DFT results

formula, space group, case, theory, remark, result
CoB, Pnma, "(100) surface, 5.1 Å film", GGA-PBEsol, doubtful, DOS near EF (about ±0.2 eV) 0.744 states/eV per atom
MnFeNi, P3m1, "(11-20) surface, 6.1 Å film", DFT-LDA, "doubtful: a missing or small moment may come from starting with too little spin, or none", DOS near EF (about ±0.2 eV) 1.664 states/eV per atom
NiSeS, P2_1/c, "(001) facet, 8.6 Å film", GGA-PBEsol, -, DOS near EF (about ±0.2 eV) 0.632 states/eV per atom
Li2AgGe, Fm-3m, "(110) surface, 6.6 Å film", DFT-LDA, -, DOS near EF (about ±0.2 eV) 0.383 states/eV per atom
NbPS, Immm, "(001) surface, 5.9 Å film", GGA-PBEsol, -, DOS near EF (about ±0.2 eV) 0.490 states/eV per atom
1T-PtSSe, -, -, PBE+D3(BJ), doubtful, DOS near EF (about ±0.2 eV) 0.158 states/eV per atom
Rh, Fm-3m, "(110) surface, 4.0 Å film", GGA-PBE, -, DOS near EF (about ±0.2 eV) 2.101 states/eV per atom
W4Mo intermetallic, C2/m, "(100) facet, 12.9 Å film", r2SCAN+rVV10, -, DOS near EF (about ±0.2 eV) 0.659 states/eV per atom
Li2PdIn, F-43m, -, GGA-PBEsol, -, DOS near EF (about ±0.2 eV) 0.369 states/eV per atom; Fermi velocity averaged over the Fermi surface 8.881 10⁵ m/s
tantalum vanadium carbide (Ta2VC3), C2/c, "(010) facet, 13.9 Å film", GGA-PBE, -, DOS near EF (about ±0.2 eV) 0.411 states/eV per atom
RhAuPb4, I422, "(100) surface, 14.2 Å film", GGA-PBEsol, -, DOS near EF (about ±0.2 eV) 0.554 states/eV per atom
palladium nickel silicide (Pd4Ni2Si3), Amm2, "(010) facet, 10.6 Å film", GGA-PBE, -, DOS near EF (about ±0.2 eV) 0.304 states/eV per atom
Pd2GeSi, P2_1, "(100) facet, 4.9 Å film", r²SCAN, -, DOS near EF (about ±0.2 eV) 0.239 states/eV per atom
tantalum tungsten germanide (TaWGe4), Cmmm, "(100) facet, 9.4 Å film", WC, -, DOS near EF (about ±0.2 eV) 0.620 states/eV per atom
Mn2AlB2 MAB phase, Cmmm, "(100) surface, 10.1 Å film", GGA-PBEsol, -, DOS near EF (about ±0.2 eV) 0.581 states/eV per atom; electron spin polarization in an energy window around EF 8.60 %; maximum spin magnetic moment on a single atom 2.361 μB
CoPdNi intermetallic, I4mm, "(110) facet, 9.2 Å film", GGA-PBEsol, -, DOS near EF (about ±0.2 eV) 1.248 states/eV per atom; electron spin polarization in an energy window around EF -75.07 %; maximum spin magnetic moment on a single atom 1.976 μB
hafnium zirconium niobium nitride (HfZrNbN3), Imm2, "(010) facet, 4.5 Å film", r²SCAN, doubtful, DOS near EF (about ±0.2 eV) 0.416 states/eV per atom
Pt2SiGe, Pmc2_1, "(010) facet, 6.1 Å film", rev-vdW-DF2, -, DOS near EF (about ±0.2 eV) 0.577 states/eV per atom
titanium niobium nitride (Ti2NbN3), Immm, "(001) facet, 4.5 Å film", r²SCAN, -, DOS near EF (about ±0.2 eV) 0.552 states/eV per atom
Ag2CuSn, P21/m, "(010) surface, 4.6 Å film", rev-vdW-DF2, -, DOS near EF (about ±0.2 eV) 0.516 states/eV per atom
hcp Cu, P63/mmc, "(0001) surface, 8.3 Å film", r²SCAN, -, DOS near EF (about ±0.2 eV) 0.343 states/eV per atom
titanium nitride, P6_3/mmc, "(10-10) facet, 7.6 Å film", GGA-PBEsol, -, DOS near EF (about ±0.2 eV) 0.396 states/eV per atom
aluminum antimonide, I-4m2, "(100) facet, 13.7 Å film", DFT-LDA, -, DOS near EF (about ±0.2 eV) 0.407 states/eV per atom
C40 tantalum disilicide, P6_422, "(0001) facet, 10.9 Å film", PW91, -, DOS near EF (about ±0.2 eV) 0.708 states/eV per atom
bcc molybdenum, -, "(110) facet, 17.6 Å film", DFT-LDA, -, DOS near EF (about ±0.2 eV) 0.765 states/eV per atom
SbGaSe2Te, Cm, "2D sheet, 2 layers", PBE+D3(BJ), doubtful, DOS near EF (about ±0.2 eV) 0.156 states/eV per atom
Pt2InAs, Pmn21, "(100) surface, 5.5 Å film", r2SCAN+rVV10, -, DOS near EF (about ±0.2 eV) 0.487 states/eV per atom
TiTaGe2Si2, F222, -, GGA-PBE, -, DOS near EF (about ±0.2 eV) 0.285 states/eV per atom
tantalum niobium carbide (TaNb2C3), I4/mmm, "(001) facet, 6.7 Å film", GGA-PBE, -, DOS near EF (about ±0.2 eV) 0.382 states/eV per atom
tantalum molybdenum selenide (TaMoSe4), Cm, "2D sheet, 2 layers", r²SCAN, -, DOS near EF (about ±0.2 eV) 0.520 states/eV per atom
Fe2SeTe, P-6m2, -, PW91, -, DOS near EF (about ±0.2 eV) 0.992 states/eV per atom; electron spin polarization in an energy window around EF -39.22 %; maximum spin magnetic moment on a single atom 2.141 μB
ZrSnSe4, C2/m, "sheet, 2 layers", PBE+D3(BJ), -, DOS near EF (about ±0.2 eV) 0.227 states/eV per atom